Calculated properties

1. SnGe7 in Amm2, +1% uniaxial strain along [100]: PET-OMAD-S (machine-learned potential) ΔE vs. the undeformed cell 0.674 meV atom⁻¹, uniaxial stress (tension positive) 0.877 GPa
2. ordered Ga0.25Al0.75Sb0.5As0.5 in Pm, uniaxial strain ∥ [010]: -1%: PET-OMat-S (machine-learned potential) ΔE vs. the undeformed cell 0.737 meV atom⁻¹, uniaxial stress (tension positive) -0.877 GPa
3. ordered Cu3Sn0.5Si0.5 in Pmm2, uniaxially strained by +2.4% along [010], zero transverse strain: PET-OMAD-S (machine-learned potential) ΔE vs. the undeformed cell 3.066 meV atom⁻¹, uniaxial stress (tension positive) 3.097 GPa
4. β-quartz silicon dioxide, -2% isotropic strain within the (0001) plane: Tersoff (force field) ΔE vs. the undeformed cell 3.674 meV atom⁻¹, average in-plane stress (tensile positive) -2.049 GPa
5. Sn2GeTe3 in P-3m1, +1.2% uniaxial strain along [1-100]: PBEsol ΔE vs. the undeformed cell 0.200 meV atom⁻¹, uniaxial stress (tension positive) 0.360 GPa
6. ordered Ba0.5Sr0.5WO4 in I-4, +2.25% isotropic strain within the (001) plane: LAK ΔE vs. the undeformed cell 5.277 meV atom⁻¹, average in-plane stress (tensile positive) 2.567 GPa
7. Cd3S2Se in P3m1, -3% equibiaxial strain in (10-10), other strain components zero: PET-OMAD-S (machine-learned potential) ΔE vs. the undeformed cell 19.47 meV atom⁻¹, average in-plane stress (tensile positive) -4.267 GPa
8. PbSnSeTe in R3m, -3.6% biaxial strain in the (0001) plane: TPSS ΔE vs. the undeformed cell 17.09 meV atom⁻¹, average in-plane stress (tensile positive) -2.418 GPa
9. LaYAlGaO6 in R3, +1.5% isotropic strain within the (0001) plane: SevenNet-0+D3(BJ) (machine-learned potential) ΔE vs. the undeformed cell 5.895 meV atom⁻¹, average in-plane stress (tensile positive) 5.600 GPa
10. Sc4AlInN6 (scandium aluminum indium nitride) in C2/m, uniaxial strain ∥ [010]: +0.5%: PET-OMAD-S (machine-learned potential) ΔE vs. the undeformed cell 0.271 meV atom⁻¹, uniaxial stress (tension positive) 1.637 GPa
11. rutile TiO2 in P42/mnm, +0.75% biaxial strain in the (001) plane: PBE ΔE vs. the undeformed cell 1.279 meV atom⁻¹, average in-plane stress (tensile positive) 2.539 GPa
12. cubic LaAlO3 in Pm-3m, -2.25% biaxial strain in the (001) plane: PBEsol ΔE vs. the undeformed cell 15.05 meV atom⁻¹, average in-plane stress (tensile positive) -10.13 GPa
13. ordered WS1.5Se0.5, nanosheet, uniaxial Δa/a0 = +3% at fixed transverse dimensions, with a the shortest lattice vector: Stillinger-Weber (force field) ΔE vs. the undeformed cell 9.872 meV atom⁻¹, uniaxial stress (tension positive) 3.545 N/m
14. V2MnCoAs2 (vanadium manganese cobalt arsenide) in R3m, -3% isotropic strain within the (11-20) plane: PBE+U ΔE vs. the undeformed cell 27.19 meV atom⁻¹, average in-plane stress (tensile positive) -10.79 GPa
15. ordered AlSe0.5S0.5 in P-6m2, +0.8% isotropic strain within the (0001) plane: PET-OMat-S+D3(BJ) (machine-learned potential) ΔE vs. the undeformed cell 1.123 meV atom⁻¹, average in-plane stress (tensile positive) 0.964 GPa
16. defect chalcopyrite zinc gallium selenide in I-4, +3% equibiaxial strain in (001), other strain components zero: PET-OMat-S+D3(BJ) (machine-learned potential) ΔE vs. the undeformed cell 11.48 meV atom⁻¹, average in-plane stress (tensile positive) 2.409 GPa
17. Ga2NAs in P3m1, +1.5% shear strain between [11-20] and [1-100]: MACE-MPA-0 (machine-learned potential) ΔE vs. the undeformed cell 0.362 meV atom⁻¹, shear component of the stress tensor 0.450 GPa
18. Al4HfZrC5 (aluminum hafnium zirconium carbide) in R3m, -0.75% isotropic strain within the (0001) plane: PET-OMat-S (machine-learned potential) ΔE vs. the undeformed cell 1.923 meV atom⁻¹, average in-plane stress (tensile positive) -3.483 GPa
19. intermetallic Mn5FeSn2 in Amm2, uniaxial strain ∥ [010]: -2%: PET-OMat-S (machine-learned potential) ΔE vs. the undeformed cell 3.724 meV atom⁻¹, uniaxial stress (tension positive) -4.651 GPa
20. ordered Ba0.5Sr0.5ZrO3 in Amm2, [010], [001] shear strain component = +4.5%: PBEsol ΔE vs. the undeformed cell 6.327 meV atom⁻¹, shear component of the stress tensor 3.229 GPa
21. ordered Hf0.5Zr0.5Si0.75Ge0.25 in Pm, -1.2% isotropic strain within the (001) plane: PET-MAD-S 1.6 (machine-learned potential) ΔE vs. the undeformed cell 3.567 meV atom⁻¹, average in-plane stress (tensile positive) -2.836 GPa
22. ordered In0.625Al0.375P0.875As0.125 in Cm, +3% isotropic strain within the (001) plane: GFN1-xTB (tight binding) ΔE vs. the undeformed cell 9.695 meV atom⁻¹, average in-plane stress (tensile positive) 2.043 GPa
23. ordered PtGe0.25Si0.75 in Pm, uniaxially strained by +1% along [010], zero transverse strain: MACE-MPA-0 (machine-learned potential) ΔE vs. the undeformed cell 1.088 meV atom⁻¹, uniaxial stress (tension positive) 2.197 GPa
24. ordered HfSn0.5Si0.25Ge0.25O4 in P-4m2, uniaxial strain ∥ [110]: -0.8%: r2SCAN ΔE vs. the undeformed cell 0.306 meV atom⁻¹, uniaxial stress (tension positive) -0.900 GPa
25. Na4BrCl3 in Pm-3m, +3% biaxial strain in the (001) plane: PBEsol ΔE vs. the undeformed cell 5.652 meV atom⁻¹, average in-plane stress (tensile positive) 1.451 GPa
26. rhombohedral antimony in R-3m, +2.25% equibiaxial strain in (11-20), other strain components zero: PBEsol (remark: doubtful) ΔE vs. the undeformed cell 7.858 meV atom⁻¹
27. ordered Sn0.25Ge0.25Si0.5O2 in Immm, uniaxially strained by +2% along [100], zero transverse strain: CHGNet 0.3.0 (machine-learned potential) ΔE vs. the undeformed cell 5.682 meV atom⁻¹, uniaxial stress (tension positive) 9.182 GPa
28. Li2O in Fm-3m, -2% biaxial strain in the (111) plane: PET-MAD-S 1.6 (machine-learned potential) ΔE vs. the undeformed cell 4.416 meV atom⁻¹, average in-plane stress (tensile positive) -4.540 GPa
29. ordered HgSe0.8Te0.2 in I-4m2, uniaxial strain ∥ [001]: -2%: PBEsol ΔE vs. the undeformed cell 0.701 meV atom⁻¹, uniaxial stress (tension positive) -0.373 GPa
30. γ-silicon nitride, -1.5% isotropic strain within the (001) plane: MACE-MPA-0 (machine-learned potential) ΔE vs. the undeformed cell 7.943 meV atom⁻¹, average in-plane stress (tensile positive) -10.06 GPa
31. hcp Ru in P63/mmc, +2% biaxial strain in the (0001) plane, other dimensions held: CHGNet 0.3.0 (machine-learned potential) ΔE vs. the undeformed cell 21.68 meV atom⁻¹, average in-plane stress (tensile positive) 12.26 GPa
32. GeSb2Se4 in R-3m, [11-20], [0001] shear strain component = +1.12%: PBEsol ΔE vs. the undeformed cell 0.350 meV atom⁻¹, shear component of the stress tensor 0.414 GPa